Calculated properties

## ferroelectric LiTaO3 [R3c]
DD-r2SCANH results
calculated largest gap near E_F: 5.898 eV
calculated energy separation between the highest filled and lowest empty states: 5.898 eV
lab value: band gap 4.7 eV

## VPtPd₆ [P4/mmm, #123]
DFT-r2SCAN results
density of states within about 0.4 eV of the Fermi energy: 1.019 states/eV per atom
maximum site-projected spin moment: 0.007 μ_B